DFT results

dissociative (e,2e) reaction of gas-phase InH<sub>3</sub>(CO) leading to neutral InH<sub>2</sub>(CO) and the H⁺ ion by r2SCAN-D4//ωB97X-D3(BJ) (remark: not checked against measurements) => thermochemical threshold energy at 0 K 16.54 eV